rev-vdW-DF2 predicts that GeBi2Se2Te2 (R3m) (remark: doubtful) has a conduction-band effective mass of 0.15 m0.
PBE+D3(BJ) predicts that Te3SeO12 (P-1) has a conduction-band effective mass of 0.68 m0.
LDA predicts that Ba$_4$Hf$_2$Zr$_2$S$_{11}$O (I4/mmm) has a conduction-band effective mass of 0.22 m0.
PBE+D3(BJ) predicts that Ga$_4$N$_3$Cl$_3$ (Cm) has a conduction-band effective mass of 0.29 m0.
PBEsol gives Mg$_2$TeSe (R-3m) a conduction-band effective mass of 0.24 m0.
r2SCAN+rVV10 gives a 2D sheet of B$_2$CS a conduction-band effective mass of 0.46 m0.
r²SCAN gives Ge$_4$Te$_3$Se (R3m) a conduction-band effective mass of 0.18 m0.
PBE gives Sn$_2$PtS$_3$Se$_3$ (Cm) a conduction-band effective mass of 0.74 m0.
rev-vdW-DF2 gives H2NiO2 (P-3m1) a conduction-band effective mass of 1.54 m0.
PBEsol gives Cd$_8$Se$_3$STe$_4$ (P3m1) (remark: doubtful: the gap is so narrow that the bands may be inverted) a conduction-band effective mass of 0.05 m0.
PBEsol gives InGaAl2Se5S (Pm) a conduction-band effective mass of 0.26 m0.
r²SCAN predicts that LiZnPTeSe$_3$ (P1) has a conduction-band effective mass of 0.83 m0.
PBEsol gives ScIn$_2$N$_3$ (Immm) a conduction-band effective mass of 0.13 m0.
PBE predicts that Cs$_3$KPt$_2$C$_4$ (P3m1) has a conduction-band effective mass of 0.38 m0.
LDA predicts that KNa5Sb2 (P3m1) has a conduction-band effective mass of 0.07 m0.
PBE predicts that a 2D sheet of HfSSe (Cm) (1-layer slab) (remark: doubtful) has a conduction-band effective mass of 0.39 m0.
rSCAN gives defect chalcopyrite CdIn2Se4 (I-4) a conduction-band effective mass of 0.15 m0. When CdIn2Se4 (phase not stated) is measured, the electron mass is 0.15 m_e (approximate, nearly independent of composition across the CdIn2Se4-CdIn2Te4 alloys, thermoelectric power).
LDA predicts that In$_4$AlGaP$_3$As$_3$ (Cm) (remark: doubtful: the gap is so narrow that the bands may be inverted) has a conduction-band effective mass of 0.04 m0.
r²SCAN gives Sc$_2$In$_2$AlN$_5$ (C2/m) a conduction-band effective mass of 0.55 m0.
PBEsol gives ZnSiPAs (Cc) a conduction-band effective mass of 0.34 m0.
PBE+D3(BJ) predicts that WMoTe$_4$ (Cm) (remark: doubtful) has a conduction-band effective mass of 0.46 m0.
PBEsol gives HfZrGeTiO$_8$ (I-4) a conduction-band effective mass of 2.21 m0.
r²SCAN gives Cd$_4$Se$_2$STe (Pmm2) a conduction-band effective mass of 0.10 m0.
PBE gives MgGeAsP (I2$_1$2$_1$2$_1$) a conduction-band effective mass of 0.11 m0.
PBE gives NaLiCO$_3$ (C2/m) a conduction-band effective mass of 0.70 m0.
PBE+D3(BJ) gives a 2D sheet of PbSiCS (R3m) (N = 2 layers) a conduction-band effective mass of 0.24 m0.
RPBE predicts that LiAgCl2 (P4/mmm) has a conduction-band effective mass of 0.31 m0.
PBE+D3(BJ) gives WSSe (R3m) a conduction-band effective mass of 0.52 m0.
LDA predicts that a 2D sheet of 3R-MoSe$_2$ (N = 4 layers) has a conduction-band effective mass of 0.64 m0.
MS2 gives ScTaO4 (I-4m2) (remark: doubtful) a conduction-band effective mass of 0.49 m0.
revPBE+D3(BJ) predicts that Cu$_3$In$_2$AlO$_6$ (C2/m) has a conduction-band effective mass of 0.55 m0.
PBEsol gives Zn$_5$S$_4$Se (Imm2) a conduction-band effective mass of 0.15 m0.